Computed values

In2Si2S5O (space group Cm); DFT-PBEsol; CBM effective mass 0.51 m_e
SnGeIn$_4$Se$_8$ (space group R3m); DFT-PBEsol; theoretical band-gap energy 0.00 eV
Nb$_3$SnO$_8$ (space group P2); DFT (r2SCAN); mass density 5.683 g/cm3; average nearest-neighbor distance ⟨d$_{NN}$⟩ 1.948 Å; lattice parameter a 4.939 Å; unit-cell edge length b 5.882 Å; length of lattice vector c 5.286 Å; β (conventional cell) 91.33 degrees
ScCrFe$_2$C (space group P4/mmm); PET-OMat-S (machine-learned potential); elastic stiffness coefficient c$_{44}$ 74.86 GPa; VRH Poisson's ratio 0.256; polycrystalline P-wave velocity 6.589 km/s; polycrystalline shear wave velocity 3.774 km/s; Debye temperature Θ$_D$ from the average sound velocity 549.5 K